compound	space group	case	functional	result
Be2C	Fm-3m	-	r²SCAN	band gap temperature coefficient near 300 K at fixed lattice (r2SCAN phonons) -0.101 meV/K
CoGeNi	P6_3/mmc, No. 194	-	r²SCAN	maximum atomic magnetic moment μ_max 1.56 Bohr magnetons; spontaneous magnetization 0.00 T; Fermi-level spin polarization magnitude 0.00 %; magnetic energy difference ΔE = E_other − EFM (lowest-energy other order) -69 meV per magnetic atom
Ac4Si3	I-43d, No. 220	-	r2SCAN+rVV10	volumetric mass density 7.23 g/cm3; cohesive energy (E_coh) 4.92 eV atom⁻¹; N(EF) 0.016 per eV per atom
CaGaInO4	Pnma, No. 62	-	HSE	computed smallest direct gap 4.00 eV
Hg5(SO4)S4	P1	-	r2SCAN+rVV10	volumetric mass density 7.39 g/cm3; ΔE vs. competing phases -11 meV/atom; cohesive energy (E_coh) 2.84 eV atom⁻¹
Ge5TeY6	Cmcm, No. 63	-	r²SCAN	formation energy from the elements -1.1 eV atom⁻¹
BeF4Hg	P2_1/c, No. 14	-	r²SCAN	volume 12 Å3/atom
CuMg2Ni3	R-3m, No. 166	(11-23) surface plane, NM calculation	r²SCAN	surface energy γ 1.7 J/m^2
InPb15Te16	Im-3m, No. 229	-	revTPSS	formation energy from the elements -0.4 eV atom⁻¹
HfNiO3	R3c, No. 161	-	GGA-PBEsol	bulk modulus B0 190 GPa
Ga2La6Pt	P-62m, No. 189	(0001) surface plane	r²SCAN	surface energy γ 0.9 J/m^2
BaHfGe2O7	P21/c	-	r²SCAN	shear modulus 35 GPa; elastic modulus (E) 88 GPa
N12SbSc4Y7	P3m1, No. 156	-	r2SCANh	computed bandgap 0.5 eV
SbTe6Y3	C2/m, No. 12	-	HSE	computed bandgap 1.8 eV
Cu4Mg4NiO9	Cm	(40-1) surface	r²SCAN	surface energy γ 1.0 J/m^2
CuMg2O3	Immm, No. 71	(010) surface plane	r2SCAN+U+rVV10	surface energy γ 1.1 J/m^2